compound & symmetry & system & functional & formation energy [eV per atom] & expt. \\
\hline
CrSiTeO₇ & P1̄ & - & r2SCAN+rVV10 & -1.95 & - \\
BeAlAsTe & Pmn2₁ & - & r2SCAN+rVV10 & -0.53 & - \\
ZnP2S6 & I-42d & - & DFT-r2SCAN & -0.38 & - \\
Ni₃ScF₁₅ & C2 & treated as non-magnetic & DFT-r2SCAN & -2.11 & - \\
platinum(II) sulfide & R3̄c & - & DFT-HSE06 & -0.55 & PtS (P42/mmc): formation enthalpy -20.18 kcal/mol, or -0.4375 eV/atom (298 K) \\
Ca3Fe2Pd2As4 & C2/m & - & DFT-r2SCAN & -0.83 & - \\
Al₂MoO₆ & P2₁/c & - & DFT-r2SCAN & -2.71 & - \\
NiMnTi₂N₄ & Pc & - & DFT-r2SCAN & -1.04 & - \\
antiperovskite Mn3ZnN & Pm-3m & - & DFT-r2SCAN & -0.38 & - \\
CaC2-III & C2/m & - & DFT-r2SCAN & -0.14 & CaC2 (α): formation enthalpy -62.8 kJ/mol (298 K) \\
manganese arsenide & R3̄m & - & DFT-r2SCAN & -0.43 & MnAs (NiAs type, P63/mmc): formation enthalpy -57.7 kJ/mol, or -0.299 eV/atom (298 K) \\
NaMgScWO₆ & R3 & - & DFT-r2SCAN & -2.81 & - \\
NbPdS₃ & Pmma & - & r2SCAN+rVV10 & -0.90 & - \\
Au₂MnIn & Fm3̄m & - & DFT-PBEsol & -0.04 & - \\
BaTiN₂ & P4/nmm & - & DFT-r2SCAN & -1.52 & - \\
Ti3Se4 & P63/m & - & DFT-r2SCAN & -1.37 & - \\
FeCoIrPt & P42/mmc & - & DFT-r2SCAN & -0.16 & - \\
Ba2CaRuSb3 & P21/m & - & DFT-r2SCAN & -0.94 & - \\
Lu₂ZnO₄ & Fd3̄m & - & DFT-r2SCAN & -3.08 & - \\
Mg2MnAl3 & Cmcm & - & DFT-r2SCAN & -0.15 & - \\
Sc₄CS₃ & Pnnm & - & DFT-r2SCAN & -1.87 & - \\
Na₄CdOF₄ & P4/mmm & - & DFT-r2SCAN & -2.58 & - \\
ZrTa₅C₂ & P2₁/m & - & DFT-r2SCAN & -0.49 & - \\
Sc₂B₃N₅ & Imm2 & - & DFT-r2SCAN & -1.41 & - \\
aluminum vanadate & Cmcm & treated as non-magnetic & DFT-r2SCAN & -2.84 & - \\
CrMoN₂ & P3̄m1 & - & DFT-r2SCAN & -0.63 & - \\
W₄MnSi₂ & C2/c & - & DFT-r2SCAN & -0.15 & - \\
ScCoBi7 & P63/mmc & - & r2SCAN+rVV10 & 0.05 & - \\
NiPd2F6 & P63/mcm & - & r2SCAN+U & -1.60 & - \\
scandium monogermanide & Cmcm & - & DFT-r2SCAN & -0.90 & - \\
rubidium tetraborate & P1̄ & - & DFT-r2SCAN & -2.56 & - \\
Ti₄VMoC₃N₃ & P6₃mc & - & DFT-r2SCAN & -1.25 & - \\